Simulation summary

[PET-OMat-S (machine-learned potential)] FePtPd2Ni4 [Pmmm, #47], Fe(Ni) (q = 0) (next to 4 Ni, 4 Pd and 4 Pt), vs. pure elements, 32 atoms/cell: defect formation energy = -0.31 eV
[DFT-r2SCAN] monoclinic ZrMo2O8 [C2/c, #15], Ta(Zr), 1 out of 4: lattice constant a = 11.47 Å, cell length b = 7.848 Å, length of lattice vector c = 7.447 Å, average distance from the dopant site to its 8 nearest neighbors = 2.122 Å, ΔV_atom/V_atom = -1.430 %
[MACE-MPA-0 (machine-learned potential)] AgGaTe2 [R3m, #160], V(Te) (q = 0) (next to 1 Ag and 3 Ga), vs. pure elements, 28 atoms/cell: defect formation energy = 1.87 eV
[DFT-PBEsol] BaAgBiSe3 [P2_1/m, #11], (010) surface plane, film thickness 6.4 Å: EA = 3.56 eV
[rMS-RPBEl] Ga3Al2NP4 [Cm], (010) surface, 5.6 Å film: EA = 4.59 eV
[DFT-r2SCAN] Zr5Pb3O [P6_3/mcm, #193], V(Zr) (q = 0) (17-fold site), vs. pure elements, 36 atoms/cell: defect formation energy = 1.16 eV
[PET-OMat-S (machine-learned potential)] HfWN [P3m1], (11-20) surface, 6.2 Å film: surface energy = 2.13 J/m2
[DFT (LDA)] Sn12GaGe17C6 [Cm]: average DOS within approximately ±0.4 eV of the Fermi level = 0.105 states/eV per atom
[LAK] BaSrSi [Pnma]: harmonic average of the effective mass of holes over crystal directions = 0.226 m₀
[DFT-r2SCAN] NdOBr [P4/nmm, #129], (100) surface plane, film thickness 4.0 Å: EA = 4.30 eV
[DFT-HSE06] ZrSe3 [P2_1/m, #11], Ge(Se) (site 2 of 3), 1 out of 24: calculated energy gap between occupied and unoccupied states = 0.000 eV
[DFT-PBEsol] Mn8GaGe3 [Amm2, #38]: magnetic moment per atom = 1.21 μ_B/atom
[HSE12s] LaAuGaAl2, (100) film, about 9 Å thick ({100} on the underlying tetragonal axes), with In for the outermost Al: calculated energy band gap = 0.00 eV
[DFT-PBEsol] BaSbAs [P3m1, #156], Si(As), 1 out of 9: substitutional energy = 0.82 eV
[DFT-PBEsol] Pb2Cd2SnSe5 [R-3m, #166], (11-20) surface plane, film thickness 8.4 Å: surface energy = 0.34 J/m2
[PBE0] Ni2GeO4 [Fd-3m, #227], Zr(Ni), 1 out of 8 (remark: doubtful: the moment doesn't fit the electron count, so bands are partly filled on this k-mesh): calculated largest energy gap near the Fermi level = 3.112 eV, calculated energy gap between occupied and unoccupied states = 0.000 eV, net spin magnetization integrated over the cell = 12.5 μ_B, largest on-site spin moment = 1.734 μ_B
[DFT-r2SCAN] SrZrPdTe3 [P2_1/m, #11], (010) surface plane, film thickness 8.2 Å: EA = 3.74 eV
[DFT-HSE06] Ti2RhC [R-3m, #166], S(C), 1 out of 7: substitutional energy = -0.07 eV
[DFT-r2SCAN] ZrRhAg2 [I4/mmm]: average DOS within approximately ±0.2 eV of the Fermi level = 0.264 states/eV per atom, average band velocity magnitude at EF = 6.241 10⁵ m/s
[OFR2] SrMg2YAu4 [R-3m, #166], Au(Mg) (q = 0), vs. pure elements, 32 atoms/cell (remark: doubtful: it includes the strain energy of another functional's geometry): defect formation energy = 0.23 eV
[DFT (LDA)] Au7CdInGa2 [C2] (remark: doubtful: it includes the strain energy of another functional's geometry): formation energy from the elements = -0.15 eV per atom
[DFT (LDA)] TiSnPtS6 [R3]: me* = 1.09 m₀
[DFT-HSE06] ZrNbGa [P4/nmm, #129], Nb(Zr) (q = 0), vs. pure elements, 24 atoms/cell (remark: doubtful: it includes the strain energy of another functional's geometry): defect formation energy = 0.68 eV
[DFT-r2SCAN] CaPtAl [Pbcm, #57], (010) surface plane, film thickness 15.1 Å: avg. NN distance rNN = 2.656 Å, slab thickness d between the centres of the outermost atoms = 14.02 Å, minimum nearest-neighbour distance = 2.432 Å
[DFT-r2SCAN] La2PtAl [R3m, #160], (11-20) surface plane, film thickness 11.3 Å: surface energy = 1.08 J/m2
[DFT-HSE06] TaSn2 [Fddd, #70], (010) surface plane, film thickness 9.8 Å: calculated energy band gap = 0.00 eV
[vdW-DF3-opt2] V9W2 [C2/m]: average DOS within approximately ±0.4 eV of the Fermi level = 1.385 states/eV per atom
[DFT-PBEsol] Nb3NiS6 [P6_322, #182], Ga(Ni), 1 out of 4: average DOS within approximately ±0.4 eV of the Fermi level = 0.469 states/eV per atom, spin polarization P close to the Fermi level = 0.19 %, net spin magnetization integrated over the cell = 3.928 μ_B, largest on-site spin moment = 0.694 μ_B
[BEEF-vdW] VMnNiGa [F-43m, #216]: average DOS within approximately ±0.4 eV of the Fermi level = 0.986 states/eV per atom
[r2SCAN+rVV10] Pd3AsSe [C2/m, #12], (001) surface plane, film thickness 12.8 Å: average DOS within approximately ±0.2 eV of the Fermi level = 0.582 states/eV per atom
[DFT-PBEsol] Sc6RuBi2 [P-62m, #189], Ru(Bi) (q = 0), vs. pure elements, 27 atoms/cell: defect formation energy = 1.39 eV
[DFT-HSE06] YScRhPt [P4mm], (110) surface, 9.4 Å film (remark: doubtful): average DOS within approximately ±0.2 eV of the Fermi level = 0.495 states/eV per atom